Calculated properties

Compound, Symmetry, System, Method, Remark, Result
SrNi2P4, Fddd, "r2SCAN structure, axes a < b < c", LAK + Boltzmann transport with a constant mean free path, the same calculation in r2SCAN missed its lab check, Hall carrier density at 295 K from the absolute value of the average Hall coefficient 6.08 ×10²² cm⁻³; Hall mobility at 295 K divided by the mean free path in nm 0.403 cm²/Vs
zinc-blende CdS, F-43m, interstitial N, DD-RSH-CAM, a lower state may be missing; this method missed its lab check, trap level E_t − E_v (1+/0) 1.85 eV; trap depth E_c − E_t (1+/0) 0.83 eV
single Ru adatom on Sb-substituted Cu(111) (Sb in 1/4 of the top layer), -, -, r²SCAN+rVV10, "not checked against measurements; the adatom is metastable, as it's lower once it enters or rearranges the surface; the added element's arrangement is assumed", adatom migration barrier for hopping in the most favorable direction 0.424 eV; activation energy for adatom exchange with a surface atom 0.834 eV
clean (0001) surface of ruthenium, -, "reaction CoCp(CO)2 → Co(C5H5)(CO)* + CO* (CoCp(CO)2 = dicarbonyl(cyclopentadienyl)cobalt) at a full inhibitor layer of aniline (bound by aniline → C6H6N* + ½ H2; 1.9 per nm²), lateral cell area: 1.57 nm²", r²SCAN+rVV10, -, Co–C distance between the reacting atoms in the transition state 2.05 angstrom; Co–Ru distance between the reacting atoms in the transition state 2.55 angstrom; C–Ru distance between the reacting atoms in the transition state 2.03 angstrom
decomposition of surface-bound SiH₂N(CH₃)₂ to surface-bound SiHN(CH₃)₂ and hydrogen adatom on W(110), -, -, r²SCAN+rVV10//rev-vdW-DF2, not checked against measurements, reaction energy at infinite separation of the adsorbed species -0.40 eV
amorphous InGaZnO4 of low density (5.53 g/cm³), -, "O atom (bonded to 1 In, 1 Ga and 2 Zn; 2.41 Å from the defect) at an O vacancy holding two H (charge 0; as two H on metals; the missing O was bonded to 1 In and 2 Ga; nearest metals Ga at 1.6 Å, In at 2.2 Å, Ga at 2.5 Å, Zn at 2.9 Å and Ga at 3.6 Å)", HSE06 on r²SCAN geometries, such values missed their lab check; a learned potential made the glass, ¹⁷O NMR quadrupolar coupling parameter C_Q -2.45 MHz
"freestanding ZrO₂ membrane with (101) faces and 5 cation layers, derived from the tetragonal P42/nmc polymorph", -, "4 adsorbed H₂O per face per 45 Å² surface unit cell, indices based on a 3.6 × 3.6 × 5.2 Å unit cell", r²SCAN+rVV10, not checked against measurements, longitudinal surface stress along the 7.19 Å edge of the surface cell (negative if compressive) -1.37 N/m; diagonal component of the surface stress tensor perpendicular to the 7.19 Å lattice vector (tension taken as positive) 0.94 N/m; magnitude of the surface shear stress along the 7.19 Å cell edge 0.01 N/m
MgIn, P4/mmm, "(110) top surface, current along [001], single crystal with fully diffuse surfaces", r²SCAN + a Boltzmann size-effect model, not checked against measurements; its bulk resistivity comes from a calculation that missed its lab check, resistivity at 295 K for a film thickness of 5 nm 13.5 μΩ·cm; resistivity at 295 K for a film thickness of 10 nm 9.99 μΩ·cm; resistivity at 295 K for a film thickness of 20 nm 8.00 μΩ·cm
formation of cyclo[C(CH₂CH₃)CH₂CH₂CH₂CH]* and H* from cyclo[C(CH₂CH₃)CH₂CH₂CH₂CH₂]* on the NiAl(110) facet with Al/Ni termination, -, -, rev-vdW-DF2, this method missed its lab check, activation energy (E_a) relative to the adsorbed reactant state 0.28 eV
MoSi₂, I4/mmm, "C11b-type structure, isotropic in-plane tensile strain in (100), perpendicular lattice spacing optimized", RPBE, -, true stress averaged over the two in-plane directions at ε_biax = 0.8% 3.63 GPa; true stress averaged over the two in-plane directions at ε_biax = 2% 8.59 GPa; true stress averaged over the two in-plane directions at ε_biax = 4% 15.6 GPa; true stress averaged over the two in-plane directions at ε_biax = 6% 20.9 GPa; true stress averaged over the two in-plane directions at ε_biax = 8% 24.6 GPa
decomposition of adsorbed Zn(C₂H₅)(hfac) to adsorbed Zn(C₂H₅) and adsorbed hfac on Ir(111), -, hfac: hexafluoroacetylacetonate, RPBE//rev-vdW-DF2, -, TS energy vs. gas-phase reactant 0.34 eV
1T-HfS2, P-3m1, "C on S's site, with the pure elements as reservoirs", HSE06, not checked against measurements, midgap formation energy 5.19 eV; preferred defect charge q with the electron chemical potential at mid-gap -2 e; formation energy E_f of the defect with charge +2 for a Fermi level at the top of the valence band 3.94 eV; formation energy E_f of the defect with charge +1 for a Fermi level at the top of the valence band 4.67 eV; formation energy E_f of the defect with charge 0 for a Fermi level at the top of the valence band 5.42 eV; formation energy E_f of the defect with charge -2 for a Fermi level at the top of the valence band 7.03 eV